DFT results

C₆H₁₂Cl₂HgN₄S₃ [P1̄, #2] by DD-r²SCANH → calculated band gap Eg 4.70 eV
Bi2SbGaS6 [R3m], at 6 GPa by HSE06+D3(BJ) → calculated band gap Eg 0.27 eV
B8 BeSe by evGW0@r²SCAN → calculated band gap Eg 1.11 eV; vs experiment: BeSe (F-43m): band gap 4.0 eV
CrPt₉Ag₂ [P4/mmm, #123], magnetic moments reversed on every other (100) plane by DFT (PBEsol) → calculated band gap Eg 0.00 eV